Simulation summary

Crystal	Functional	Remark	Em(Zr_Cu–V_Cu) along [11-4] [eV]	Zr interstitial(cy) migration barrier along [1-10] [eV]
Zr diffusion along the Σ9 (221)[1-10] STGB in fcc Cu	DFT-r2SCAN	this method missed its lab check; may depend on the cell's width	1.89	0.59